First-principles data

| Crystal | Space group | Theory | Calculated min. direct gap [eV] |
|---|---|---|---|
| In2GaAlO6 | Cm, #8 | r2SCAN+rVV10 | 2.275 |